crystal	system	method	remark	¹⁷O quadrupole coupling constant (C_Q) [MHz]
amorphous InGaZnO4 with a low mass density of 4.75 g cm⁻³	O atom (bonded to 3 In at 2.01 to 2.11 Å), defect-free quenched configuration #6	HSE06 on r2SCAN geometries	such values missed their lab check; a learned potential made the glass	5.20